First-principles data

compound	system	method	remark	spin-up minus spin-down electron count in the atom's Voronoi cell [electrons]
Si	Au_Si–B_Si, charge 0, spin 1, about C1 symmetry, nucleus: Au with 1 B at 2.27 Å and 3 Si at 2.47 to 2.49 Å, part of the defect, 2.27 Å from the atom with the most spin	r2SCAN on HSE06 geometries	the ground state is unsure	0.297
4H-SiC	P_C–Hᵢ, 4H polytype, charge +1, spin 1/2, on the hexagonal site of C, about Cs symmetry, nucleus: Si with 3 C at 1.85 to 1.86 Å, 1 H at 1.95 Å and 1 P at 2.16 Å, 1.95 Å from the atom with the most spin	r2SCAN on HSE06 geometries	this charge is never the stable one	0.045